Task: estimate the PET-OMAD-S (machine-learned potential) result for TaRhAl5 in P4/mmm.
Answer: V/N 16 Å^3/atom

Q: What does DFT (PBEsol) give for trigonal Gd₂S₂Te in P-3m1, No. 164?
A: The calculated E_gap is 0.9 eV.

Task: estimate the PET-MAD-S 1.6 (machine-learned potential) result for tetragonal ZrMo₇ in P4/mmm, No. 123.
Answer: elastic tensor component C44 70.95 GPa, νH 0.290, longitudinal sound velocity vl (polycrystalline) 5.421 km s⁻¹, transverse acoustic velocity vT in polycrystalline form 2.950 km s⁻¹ and ΘD (elastic) 386.2 K

Task: estimate the r2SCAN meta-GGA result for Y3PtZn2 in P-3m1.
Answer: mean density of states in a window of roughly ±0.2 eV centred on EF 0.542 states/eV per atom

Task: estimate the vdW-DF-C09 result for orthorhombic Y₂ScAlN₄ in Pmmm, No. 47.
Answer: calculated E_gap 0.3 eV

Task: estimate the rev-vdW-DF2 result for Ga5Al3Se7S in P3m1 (+1.5% shear strain between [11-20] and [0001]).
Answer: calculated E_gap 0.7 eV

Q: What does optB88-vdW give for monoclinic W₁₀O₂₉ in P2/m, No. 10 (+3.6% [001]/[010] shear strain)?
A: The mean density of states in a window of roughly ±0.4 eV centred on EF is 0.109 states/eV per atom.

Q: What does HSE06 hybrid DFT give for rhombohedral Cd₂In₃MnS₈ in R-3m, No. 166?
A: The magnetic moment per atom is 0.3 μB per atom.

Task: estimate the rev-vdW-DF2 result for orthorhombic TaW₃Se₈ in Imm2, No. 44.
Answer: formation enthalpy -0.6 eV atom⁻¹

Task: estimate the DFT (PBEsol) result for tetragonal HfZrTi₂Pd₄Cu₄Ga₄ in I-42m, No. 121 (under 7.5 GPa).
Answer: mean density of states in a window of roughly ±0.4 eV centred on EF 0.410 states/eV per atom

Task: estimate the r2SCAN meta-GGA result for monoclinic UCd₂O₅ in C2/c, No. 15 (+1% biaxial strain parallel to (001)).
Answer: V/N 15 Å^3/atom

Q: What does r2SCAN meta-GGA give for tetragonal KAg₂PO₄ in I-42m, No. 121?
A: The V/N is 14 Å^3/atom.